Simulation summary

| compound | symmetry | functional | G [GPa] | Young's modulus E [GPa] |
|---|---|---|---|---|
| LiMg2AlS4 | Pmn21 | r2SCAN | 22 | 58 |
| Ca4Ga2PaTaO12 | P-1 | r2SCAN | 76 | 198 |